C19H16N2O [P-1] by r2SCAN+rVV10 => N 2p electron count per atom (filled states) 3.4, mean energy of the filled nitrogen 2p states measured from the valence band edge -4.73 eV